DFT results

r2SCAN run on H₇Mg₃Mn(213̄0) surface [P6₃/mmc, #194], top layer a half-occupied layer of H, then 2 H (out of Mg₂H₃), Mg₂H (out of Mg₂H₃), a half-occupied layer of H and Mg₂Mn₂, from the bulk band edges finished: electron affinity = 2.08 eV
r2SCAN run on half-Heusler NbRuSb [F-43m], (111) surface, ending in Nb over Ru, from the bulk band edges finished: electron affinity = 3.10 eV
r2SCAN run on ordered Mg₀.₂₅Zn₀.₇₅S(0 0 1) surface [Pm, #6], top layer MgS, then ZnS, from the bulk band edges finished: electron affinity = 3.03 eV
r2SCAN+rVV10 run on In₂SSe₂(1 0 1) surface [I4₁md, #109], top layer a half-occupied layer of In, then 3 Se, from the bulk band edges finished: electron affinity = 3.67 eV
HSE06 run on SrPdO3 [C2221], (111) surface, ending in O over SrO, from the bulk band edges finished: electron affinity = 3.61 eV
r2SCAN run on Er₃LaS₆(1 0 0) surface [P2₁/m, #11], top layer S, then Er, S and S, from the bulk band edges (remark: 4f levels left out) finished: electron affinity = 4.04 eV
r2SCAN run on Ba₂O₅Ta(1 0 0) surface [Pnma, #62], top layer BaO₂, then O, Ta and Ba, from the bulk band edges finished: electron affinity = 4.57 eV
HSE06 run on monoclinic lanthanum scandium borate(1 0 2̄) surface [C2/c, #15], top layer a half-occupied layer of B₄O₁₂, then LaSc₃, from the bulk band edges finished: electron affinity = 2.02 eV
HSE06 run on OSiSr₃(1 0 0) surface [Pnma, #62], top layer 2 Sr, then Si, from the bulk band edges finished: electron affinity = 1.05 eV
HSE06 run on Sr2CoWO6 [P21/c], (001) surface, ending in O over 2 Sr, from the bulk band edges finished: electron affinity = 0.91 eV
HSE06 run on zinc(II) oxide(101̄0) surface [P6₃mc, #186], top layer ZnO, then Zn₂O₂, from the bulk band edges finished: electron affinity = 4.39 eV [lab value: ZnO (wurtzite, P63mc): electron affinity 4.35 eV]
HSE06 run on F₆NiPdZn(101̄0) surface [P3̄1c, #163], top layer a half-occupied layer of Pd₂F₄, then ZnNiF₄, from the bulk band edges finished: electron affinity = 5.05 eV
HSE06 run on O₆PtSr₃Zn(011̄2) surface [R3̄c, #167], top layer O, then SrZn, from the bulk band edges finished: electron affinity = 1.29 eV
HSE06 run on PbFCl-type lanthanum fluoride sulfide(1 1 1) surface, top layer La, then S, from the bulk band edges finished: electron affinity = 2.60 eV
HSE06 run on F₂Fe₂OSe₂Sr₂(0 0 1) surface [I4/mmm, #139], top layer a half-occupied layer of Se, then Fe₂O, from the bulk band edges finished: electron affinity = 3.94 eV
r2SCAN+U run on HfMoO₄(1 1 0) surface [C2/m, #12], top layer O, then Mo, from the bulk band edges finished: electron affinity = 4.65 eV